Within r2SCAN+rVV10, the reaction InMe3 → C3H8In* + H* (by C-H scission, on the surface's metal atoms; InMe3 = trimethylindium) on clean (100)-oriented TiN surface (1.16 nm² supercell) (remark: this method missed its lab check on barriers) is found to have an activation barrier (from the adsorbed state) of 1.82 eV and a transition-state energy (relative to the separated reactants) of 0.33 eV. Within HSE06 on r2SCAN geometries, an H atom (neighbours In at 1.83 Å (which has 5 O), In at 2.18 Å (5 O), In at 2.44 Å (5 O); nearest O at 2.65 and 2.69 Å) at an O vacancy holding one H (charge +1; as H on metal; the missing O was bonded to 3 In and 1 Zn; nearest metals In at 1.9 Å, In at 2.2 Å, In at 2.3 Å, Ga at 3.5 Å and Zn at 3.5 Å) in amorphous 2:1:1 indium-gallium-zinc oxide (remark: such values missed their lab check, which had only other elements; a learned potential made the glass; includes a lasting rearrangement of the glass) is found to have a quadrupole coupling C_Q of ²H of 0.034 MHz and a field-gradient asymmetry η of 0.59. the gas-phase ion-pair formation e⁻ + Se(vinyl)2 → Se(vinyl)⁻ + C2H3⁺ + e⁻ was studied in B2GP-PLYP-D3(BJ)//ωB97X-D3(BJ) (remark: not checked against measurements), where its thermochemical threshold energy at 0 K equals 9.57 eV. Within rev-vdW-DF2//r2SCAN+rVV10, CF2 adsorbed on chlorinated monoclinic HfO2(-111), with 2.3 terminal Cl and 6.9 bridging Cl per nm² (coverage 0.76 per nm², reacted: split into CFCl (with Cl from the surface, on Hf) and F (on Hf), 1 C-F bond opened) (remark: not checked against measurements; other products may be lower) is found to have a reactive adsorption energy from the gas (negative if exothermic) of -0.90 eV. the reaction SiN(C(CH3)(NCH3))(CH3)* → Me-amd* + Si* on Si-terminated MnP-type RhSi(011) (axes b < a < c) (Me-amd: N,N'-dimethylacetamidinate) was studied in harmonic transition-state theory on optB88-vdW//rev-vdW-DF2 (remark: the same calculation in rev-vdW-DF2 missed its lab check on barriers), where its log10 of the forward rate constant in s⁻¹ (200 °C) equals 3.7, its log10 of the forward rate constant in s⁻¹ (300 °C) equals 5.2, its log10 of the forward rate constant in s⁻¹ (400 °C) equals 6.2 and its log10 of the backward rate constant in s⁻¹ (300 °C, per site at unit coverages) equals 6.0. Within HISS, Auᵢ in sapphire (Al₂O₃) (total magnetic moment 0 μB for q = +1 and 1 μB for q = 0, metastable configuration at q = +1) (remark: one charge is never the lowest (negative U); such barriers missed their lab check, and real ones can be far lower) is found to have a Marcus capture barrier (electron capture at charge +1) of 0.34 eV. The band of the rock of CH2 bonded to C and N (mixed with the rock of CH3 bonded to C; 2 modes per cell) at the reacting site after the step O-H* + O-Hf(NEtMe)3* → (O)2Hf(NEtMe)2* + HNEtMe (earlier: Hf(NEtMe)4 binds at O-H and loses NEtMe as HNEtMe) on amorphous SiO₂ surface with 4.1 OH groups per nm² (cell area 1.5 nm²) was studied in r2SCAN+rVV10 (remark: such values missed their lab check in r2SCAN+rVV10; one small patch, and a learned potential made the glass; the product may have lower forms), where its harmonic wavenumber of the band's lowest mode equals 798 cm-1 and its harmonic wavenumber of the band's highest mode equals 804 cm-1. Si3Ge (P-4m2) with Sb on 2.08% of the Si sites (7.5×10²⁰ cm⁻³) (ordered alloy, periodic array of neutral dopants, site beside 2 Si and 2 Ge, at the undoped r2SCAN lattice, site symmetry mm2, no spin-orbit coupling) was studied in LAK on r2SCAN geometries (remark: the same calculation in HSE06 missed its lab check; another form is close in energy, and other methods may prefer it), where its calculated change in the band gap on doping (between the host-like band edges) equals -0.015 eV. SiCl₂SiCl₃* dissociation to SiCl₃* and SiCl₂* on the silicon-terminated (021) surface of C49-phase TiSi₂ (a < c < b setting) was studied in RPBE//rev-vdW-DF2, where its activation barrier from the adsorbed reactant equals 0.75 eV. Within transition-state theory with Eckart tunneling on PW6B95-D3(BJ)//ωB97X-D3(BJ), the gas-phase reaction Al(CH3)3 + B(OH)(OSiH3)2 → Al(OB(OSiH3)2)(CH3)2 + CH4 (second reactant: a molecular model of boron's hydroxyl; surface modeled: silica) (remark: not checked against measurements; overstated, as the saddle lies below the reactants) is found to have a log10 of the rate constant in cm³ molecule⁻¹ s⁻¹ (100 °C, high-pressure limit) of -13.7, a log10 of the rate constant in cm³ molecule⁻¹ s⁻¹ (200 °C, high-pressure limit) of -14.0, a log10 of the rate constant in cm³ molecule⁻¹ s⁻¹ (300 °C, high-pressure limit) of -14.2 and a log10 of the rate constant in cm³ molecule⁻¹ s⁻¹ (400 °C, high-pressure limit) of -14.3. Within r2SCAN+rVV10 on rescaled r2SCAN geometries, Pᵢ in orthorhombic NiSi (space group Pnma) (host Ni forced off its site and replaced there by P, exposed to 1 bar P2 gas, compound formation suppressed) (remark: not checked against measurements) is found to have a log10 of the solubility in P atoms per host atom (100 °C) of -27.9, a log10 of the solubility in P atoms per host atom (400 °C) of -17.7 and a log10 of the solubility in P atoms per host atom (800 °C) of -12.9. O-vacancy defect near the interface between Al₂O₃ and GaN(0001) (interface 1, GaN (0001) (Ga face)/amorphous Al₂O₃, d = 3.1 Å into the Al₂O₃, site bonded to 3 Al atoms) was studied in DFT-HSE06 (remark: one site in one model; not converged with the cell's size; a lower structure may be missing; this method missed its lab check), where its effective correlation energy U (charge +1) equals -0.41 eV.